DFT results

LAK on r²SCAN geometries predicts that a Zn atom (bonded to 3 O; 3.86 Å from the defect) at an O vacancy (charge 0; the missing O was bonded to 1 In, 1 Ga and 1 Zn; nearest metals In at 1.5 Å, Zn at 1.7 Å, Ga at 2.7 Å, Zn at 2.9 Å and Zn at 3.5 Å) in reduced-density amorphous InGaZnO4 (ρ = 4.75 g cm⁻³) (remark: such values missed their lab check; a learned potential made the glass; includes a lasting rearrangement of the glass) has a quadrupole coupling C_Q of ⁶⁷Zn of 58.7 MHz.
r²SCAN+rVV10//rev-vdW-DF2 predicts that the surface reaction CCHCHCO* + O* ⟶ CCCHCO* + OH* on the Mo(110) slab (remark: the same calculation in rev-vdW-DF2 missed its lab check) has an activation barrier from the separately adsorbed reactants of 2.11 eV.
scalar-relativistic r²SCAN predicts that a neutral Fe atom interacting with a neutral Re atom in vacuum (lowest state found, V(r)/(Z_1Z_2e²/4πε_0r)) (remark: not checked against measurements; lacks spin-orbit coupling, which matters here) has a screening function (1 Å apart) of 0.00457, a screening function (1.1 Å apart) of 0.00291, a screening function (1.2 Å apart) of 0.00180, a screening function (1.3 Å apart) of 0.00107, a screening function (1.4 Å apart) of 0.000594 and a screening function (1.5 Å apart) of 0.000299.
B2GP-PLYP-D3(BJ)//ωB97X-D3(BJ) predicts that the gas-phase dissociative ionization e⁻ + SnCl2(OtBu) → SnCl2 + OtBu⁺ (rearranged) + 2 e⁻ (remark: not checked against measurements) has a thermochemical threshold energy at 0 K of 7.27 eV.
PBEsol ΔSCF on r²SCAN geometries predicts that Sn on Ga's site next to a vacancy of Ga in β-Ga2O3 (C2/m) (charge -2, on the Ga site with 4 O at 1.84 to 1.87 Å, atom: O with 3 Ga at 1.89 to 1.94 Å, 2.0 Å from the defect) (remark: such values missed their lab check) has a core-level O 1s binding-energy shift (relative to the same site in the perfect crystal) of -1.82 eV and a core-level O 1s binding-energy shift (relative to the mean over O's sites in the perfect crystal) of -1.71 eV.
PBEsol predicts that perovskite BaTiO3 with 1 Al_Ti and 1 Ta_Ti substitutions in 8 formula units (zero-stress geometry with Cm symmetry, lowest-energy atomic arrangement found, axes chosen so that apc ≤ bpc ≤ cpc) (remark: not checked against measurements) has a lattice constant a of 3.982 Å, a lattice constant b of 3.982 Å, a lattice constant c of 3.990 Å, a volume per formula unit of 63.25 Å³, a mean bond angle at the anions that join octahedra of 175.2 degrees and a largest deviation of a cell angle from 90° of 0.1 degrees.
RPBE//rev-vdW-DF2 predicts that the bond scission of adsorbed SiClOCH(CH3)2 that gives CH3CH(CH3)O* and SiCl* on Si-terminated C54-type TiSi2(111) has an activation barrier from the adsorbed reactant of 1.08 eV.
r²SCAN+rVV10 predicts that a surface O atom (bonded to 4 Hf; 3.0 Å below the surface's top heavy atom; one of 6 alike) of hydroxylated monoclinic (-111) HfO2 with surface densities of 2.3 × 10¹⁴ cm⁻² terminal OH, 2.3 × 10¹⁴ cm⁻² bridging OH and 2.3 × 10¹⁴ cm⁻² H2O has a shortest bond length O-Hf of 2.11 Å and a longest bond length O-Hf of 2.23 Å.
HSE06-D3(BJ)//r²SCAN+rVV10 predicts that the ligand transfer F* + SiCl2(CH3)2 → Cl* + SiFCl(CH3)2, which hands Cl to a top Mg atom (originally bonded to 5 F) on (110) surface of MgF2 (1.58 nm^2 surface supercell) (remark: r2SCAN+rVV10 missed its lab check on barriers; the ligand ends on another atom) has an overall barrier (largest rise from any state to a later one, desorption included) of 0.96 eV.
HISS predicts that an In dangling bond with two P and one O back bonds near the interface between HfO2 and In-terminated InP(001) (0.9 Å into the InP from interface 2, the lower cation-terminated (001) face of InP against HfO2, total charge 0, reaction: In• + H2 → In-H + H) (remark: one path at one site in one model; the dangling bond's spin starts on another atom; the released atom ends up bonded, not free; not checked against measurements) has a forward barrier of 1.94 eV, a reverse barrier of 0.82 eV and a reaction energy (final less initial state) of 1.13 eV.
B2GP-PLYP-D3(BJ)//ωB97X-D3(BJ) gives the gas-phase dissociative ionization e⁻ + GaCl2(OSiMe3) → GaCl(OSiMe3) + Cl⁺ + 2 e⁻ (remark: not checked against measurements) a thermochemical threshold energy at 0 K of 17.09 eV.
r2SCAN predicts that a free-standing 3.1 nm thick (111) film of Cu (Fm-3m, cubic) (15 atomic layers thick, [10-1] transport at 300 K, states projected onto atom-centered spheres) has a share of the ballistic conductance (layer 7 from the top) of 6.7 % and a share of the ballistic conductance (layer 8 from the top) of 6.7 %.
rev-vdW-DF2 predicts that Al(C2H5)3 adsorbed on Al-terminated RuAl(100) precovered with 4.7 C2H5 per nm² (1.07 nm² cell) has a net Bader charge on the adsorbate of -0.02 e, a work function change on adsorption of 0.27 eV and a highest harmonic wavenumber of the adsorbate of 2987 cm-1.
r2SCAN predicts that an In atom (bonded to 6 O; 3.38 Å from the defect) at interstitial H (charge -1; as a hydroxyl; nearest metals Ga at 2.3 Å, In at 2.4 Å, Zn at 2.7 Å, In at 2.7 Å and Zn at 2.8 Å) in amorphous In-Ga-Zn-O (In:Ga:Zn = 2:1:2) (remark: not checked against measurements; a learned potential made the glass; it may ionize in a larger cell; metals trap two of the electrons, and in HSE06 such forms are almost never as stable as charge +1; without the cell's charged background, about 0.2 eV higher per unit of positive charge; with the core hole its sign may differ) has an initial-state In 1s binding-energy shift (relative to its element's mean in the defect-free film) of 0.20 eV and an initial-state In 1s binding-energy shift (relative to the same atom without the defect) of 0.04 eV.
LC-ωPBE-D3(BJ)/SMD//B3LYP-D4 with no outer waters gives [Hf(HO2)(O2)(OH)3(H2O)]2- + H2O2 = [Hf(HO2)2(O2)(OH)2]2- + 2 H2O (aqueous) (ligand, in any protonation state: peroxide) (remark: not checked against measurements, and ωB97M-V/SMD's mean absolute error on binding constants is 8.1 log units) a log10 of the equilibrium constant at 25 °C of 3.6.
r²SCAN + harmonic transition-state theory predicts that a Si dangling bond (backed by three Si, a model of the Pb1 centre) near the interface of (001) silicon with a Si4O5N2 overlayer (1.0 Å into the Si from interface 2, total charge -1, reaction: Si-H → bare Si + H in a nearby bond) (remark: one path at one site in one model; the products have a lower arrangement; a carrier stays in the bands, so the reacting atoms have another charge; only H's modes are counted, with one too many at the saddle; no tunnelling; the same calculation in HSE06 missed its lab check) has a kinetic isotope effect on the reverse rate, hydrogen over deuterium (at 125 °C) of 1.4 and a kinetic isotope effect on the reverse rate, hydrogen over deuterium (at 400 °C) of 1.2.